Computed values

[HSE06 ΔSCF on r2SCAN geometries] a-InGaZnO (In:Ga:Zn = 1:4:1), O atom (neighbours Ga at 1.92 Å (which has 4 O), In at 2.15 Å (5 O), Ga at 2.18 Å (5 O), In at 2.19 Å (5 O); 2.5 Å from the defect) at an O vacancy (charge +2; the missing O was bonded to 1 In and 2 Ga; nearest metals In at 2.2 Å, Ga at 2.7 Å, Ga at 2.8 Å, In at 3.3 Å and Ga at 3.5 Å) (remark: not checked against measurements; a learned potential made the glass; without the cell's charged background, about 0.2 eV higher per unit of positive charge): core-level O 1s binding-energy shift (relative to its element's mean in the defect-free film) = 0.12 eV
[harmonic transition-state theory on optB88-vdW//rev-vdW-DF2] reaction RhCp(CO)* → Rh(Cp)* + CO* on Rh(111) (remark: the same calculation in rev-vdW-DF2 missed its lab check on barriers): log10 of the forward rate constant in s⁻¹ (200 °C) = 11.4, log10 of the forward rate constant in s⁻¹ (300 °C) = 11.8, log10 of the forward rate constant in s⁻¹ (400 °C) = 12.1, log10 of the backward rate constant in s⁻¹ (300 °C, per site at unit coverages) = 10.8
[ωB97M-V//ωB97X-D3(BJ)] gas-phase dissociation WCpH2 → WCpH + H (remark: not checked against measurements; a ground state's spin is unsure): bond dissociation energy at 0 K = 3.11 eV
[ωB97M-V//r2SCAN+rVV10] NO adsorbed on fluorinated α-Al2O3(0001), with 15.3 bridging F per nm², coverage 0.73 per nm², intact (remark: not checked against measurements): adsorption energy (negative if bound) = -0.12 eV